Nb4N3 (space group I4/mmm), dissolved Cd, rich limits set by the pure elements or spontaneous vacancies, ignoring other compounds by PBEsol on r2SCAN geometries (remark: not checked against measurements) → activation energy for interstitial diffusion at equilibrium under Nb-rich conditions, referenced to the most stable site 6.53 eV, activation energy for interstitial diffusion at equilibrium under N-rich conditions, referenced to the most stable site 8.56 eV
zero-bias MIM junction of FE Hf0.5Zr0.5O2(001) (Pca2_1) with Mo(110) on both sides, N = 8 cation planes, ordered alloy, bcc Mo strained to the film, abrupt monodomain model, polarization counted from cubic fluorite, pointing away from the bottom interface, one added O between cation planes 6 and 7 counted up from the bottom, one per 79 Å², neutral supercell by r2SCAN+rVV10 (remark: not checked against measurements) → nearest-neighbour Zr distance of the extra O after relaxation 2.09 angstrom, distance from the added O to the nearest O (after relaxation) 2.24 Å, nearest-neighbour Hf distance of the extra O after relaxation 2.08 angstrom
HZO (space group Pc), F–Sr complex (F_O–Sr_Hf), polar orthorhombic phase, Hf and Zr in alternate (001) planes, charge 0, spin 1/2, on the O site with 2 Hf and 1 Zr at a mean 2.11 Å, about C1 symmetry, nucleus: Hf with 7 O at 2.01 to 2.25 Å, 2.19 Å from the atom with the most spin by HSE06 (remark: this charge is never the stable one; the defect's images may have set the spin's place; the isotropic part lacks core polarization) → isotropic hyperfine coupling constant of ¹⁷⁷Hf -24.2 MHz, ¹⁷⁷Hf anisotropic hyperfine parameter b (A∥ = a + 2b) -0.77 MHz
the transition state of the gas-phase reaction Ru(C2H5)Cp(CO)2 + SiH3NHSiH3 → Ru(N(SiH3)2)Cp(CO)2 + C2H6, singlet path, step 1 of 2; second reactant: a molecular model of an imide bridge; surface modeled: silicon nitride by ωB97X-D3(BJ) → r_H–C (bond formed during the reaction) 1.26 angstrom, H-C Mayer bond order (bond formed by the reaction) 0.51
bare Ti(0001), C atom (in C5H7O; bonded to H and 2 C, and to Ti of the surface) of reacted acetylacetone (enol) (split into C5H7O (on Ti), O (on Ti) and H (on Ti)), coverage 0.84 per nm² by RPBE ΔSCF on r2SCAN+rVV10 geometries (remark: not checked against measurements; other products may be lower) → core-level C 1s binding-energy shift (relative to C bonded to H and 2 C in gaseous Hacac, after adding the adsorbate-free surface's work function) -1.81 eV
bare Pd(111), Hf atom (bonded to 4 Cl, and to 3 Pd of the surface) of intact adsorbed HfCl4, coverage 0.95 per nm² by PBEsol ΔSCF on r2SCAN+rVV10 geometries (remark: its lab check passed, but had no case like this; its calibration, in a metal, may not carry over; less sure for a transition metal in a compound) → Hf 4f7/2 BE (vs. E_F, one-point calibration to experiment) 15.47 eV
amorphous In-Zn oxide (In:Zn = 2:1), O atom (bonded to 2 In and 2 Zn; 2.46 Å from the defect) at interstitial H (charge -1; as H on metal; nearest metals In at 1.8 Å, In at 2.1 Å, In at 2.4 Å, Zn at 3.0 Å and Zn at 3.1 Å) by r2SCAN (remark: such values missed their lab check; a learned potential made the glass; usually not the lowest form at this charge) → ¹⁷O NMR quadrupolar coupling parameter C_Q -1.91 MHz, asymmetry parameter of the nuclear quadrupole interaction 0.77
the reaction SiH2Cl2* → SiH2Cl* + Cl* on Si-terminated TaSi2(10-12) precovered with 6.5 I per nm², 1.53 nm² cell by harmonic transition-state theory on RPBE//rev-vdW-DF2 (remark: the surface itself rearranges; an adsorbed state may be short-lived; it may split as it lands; the layer rearranges into a higher form than its reference, and a lower one may exist; the search may have missed a lower arrangement of the layer; the reactant is unbound in this method, so this means little) → log10 of the forward rate coefficient in s⁻¹ at 200 °C -21.3, log10 of the forward rate coefficient in s⁻¹ at 300 °C -15.6, log10 of the forward rate coefficient in s⁻¹ at 400 °C -11.6
titanium-doped Hf0.5Zr0.5O2 in the polar Pca2_1 phase, Ti on 12.5% of cation sites, film constrained in plane to the (111) net of the polar phase, biaxially strained by 0%, own lowest-energy orientation, alloy modeled by one Hf14Zr14Ti4O64 SQS by r2SCAN+rVV10 → effective number of nearest neighbors of O 3.3, mean bond length around O 2.113 angstrom
Ti2AlC (space group P63/mmc), Nb diffusion via vacancies, replacing aluminum, with an aluminum-site vacancy as its partner by optB86b-vdW on r2SCAN geometries (remark: not checked against measurements) → solute–vacancy binding energy (positive = attractive) 0.07 eV
amorphous In-Zn mixed oxide with a molar In-to-Zn ratio of 1:5, O atom (neighbours Zn at 1.93 Å (which has 4 O), Zn at 2.00 Å (4 O), In at 2.10 Å (5 O), Zn at 2.16 Å (5 O); 2.53 Å from the defect) at an O vacancy (charge +2; the missing O was bonded to 3 In and 2 Zn; nearest metals In at 2.5 Å, In at 2.5 Å, Zn at 2.5 Å, In at 2.6 Å and Zn at 2.7 Å) by r2SCAN with a full core hole (remark: such values missed their lab check; a learned potential made the glass) → shift in the O K-edge absorption threshold with respect to the same atom without the defect -0.49 eV, E_centroid(with defect) − E_centroid(without defect) for the same atom's O K-edge absorption -0.20 eV
zinc-blende InP (space group F-43m), S on P's site next to a vacancy of In, charge 0, spin 1, about Cs symmetry, nucleus: In with 4 P at 2.54 to 2.56 Å, 2.55 Å from the atom with the most spin, mean of 2 alike by r2SCAN on HSE06 geometries (remark: the ground state is unsure) → Voronoi spin population of the atom 0.001 electrons